Calculated properties

the formation of 2 H* from surface-bound H₂ on the (211) facet of Ir with an adlayer of 2.2 acetylacetonate ligands per nm² (1.82 nm² cell, acac: acetylacetonate) was studied in r²SCAN+rVV10//rev-vdW-DF2 (remark: the same calculation in rev-vdW-DF2 missed its lab check on clean surfaces' barriers; it may split as it lands; the saddle is mainly another motion than the bond's breaking), where its activation barrier from the adsorbed reactant equals 0.11 eV.